a Si vacancy with added 3 H near the interface of SiO2 on the polar faces of 4H-SiC (3.2 Å into the 4H-SiC from interface 1, the Si face, (0001), of 4H-SiC against SiO2) was studied in HSE06 (remark: one site in one model; the defect moves or rebonds away from this site; not checked against measurements), where its binding energy (positive if bound) relative to 3 separate atoms of interstitial H 7.0 Å into the 4H-SiC (Fermi level at the VBM of 4H-SiC) equals 3.89 eV and its binding energy (positive if bound) relative to 3 separate atoms of interstitial H 7.0 Å into the 4H-SiC (Fermi level at mid-gap of 4H-SiC) equals 11.50 eV. Within r2SCAN, a 180° wall with an (010) wall plane in the polar o-phase (Pca2_1) of ZrO2 (with the tetragonal pattern reversed and the polar layers shifted by half a cell, strained across the polar axis by -1.5% along a and 0% along b) (remark: not checked against measurements; the cell's two walls differ) is found to have a wall energy of 257.2 mJ/m² and a barrier for the whole wall to move one step (with oxygen staying in its cation tetrahedron) of 231.1 mJ/m². Within r2SCAN+rVV10//rev-vdW-DF2, the reaction Ti(N(CH3)2)3(Cp)* + H* → Ti(N(CH3)2)3* + CpH* on Al-terminated Al3Ti(110) (remark: this method puts whole depositions too far uphill) is found to have a reaction energy (each species adsorbed separately) of -0.78 eV. Zn at a substitutional site next to Ga at a substitutional site (ZnSi–GaSi) in elemental silicon-I (charge 0, spin 1/2, about Cs symmetry, nucleus: Si with 3 Si at 2.34 to 2.37 Å and 1 Ga at 2.38 Å, 4.53 Å from the atom with the most spin, mean of 2 alike) was studied in r2SCAN on HSE06 geometries (remark: probably depends on the cell's size), where its net spin on the atom (in its Voronoi cell) equals 0.018 electrons. Within a collision-limit estimate on CCSD(T)//PBE0-D3(BJ), the gas-phase reaction [Sr(NH2)2]2 → 2 Sr(NH2)2 (remark: not checked against measurements) is found to have a log10 of an upper bound on the high-pressure rate constant in s⁻¹ (200 °C) of -14.9, a log10 of an upper bound on the high-pressure rate constant in s⁻¹ (300 °C) of -9.0 and a log10 of an upper bound on the high-pressure rate constant in s⁻¹ (400 °C) of -4.9. solid Cr(C5H4Me)2 (molecular solid, P21/c, 4 f.u. per primitive cell) was studied in r2SCAN+rVV10//rev-vdW-DF2 (remark: the same calculation in rev-vdW-DF2 missed its lab check on differences between like compounds), where its static sublimation energy (no vibrations) equals 98.5 kJ/mol and its sublimation enthalpy at 298 K (estimated as the static energy minus 2RT) equals 93.6 kJ/mol. A Ga atom (bonded to 4 O at 1.80 to 1.89 Å) (the higher in coupling of 2 such) in amorphous multicomponent oxide with In, Ga and Zn cations in a mole ratio of 1:3:6 (melt-quench model no. 2, without defects) was studied in LAK on r2SCAN geometries (remark: such values missed their lab check; a learned potential made the glass), where its quadrupole coupling C_Q of ⁷¹Ga equals 22.7 MHz. Within r2SCAN+rVV10, a free-standing (001) slab of polar orthorhombic (Pca21) HfO2 with 12 cation layers (polar along c, 1×2 lateral cell, O²⁻ excess on the positive face and equal deficit on the negative face, each 1 per 52 Å²) (remark: not checked against measurements) is found to have an effective coordination number in cation layer 7 (counted from the polarization's positive face) of 6.8, an effective coordination number in cation layer 8 (counted from the polarization's positive face) of 6.8, an effective coordination number in cation layer 9 (counted from the polarization's positive face) of 6.8, an effective coordination number in cation layer 10 (counted from the polarization's positive face) of 6.7, an effective coordination number in cation layer 11 (counted from the polarization's positive face) of 6.3 and an effective coordination number in cation layer 12 (counted from the polarization's positive face) of 4.8.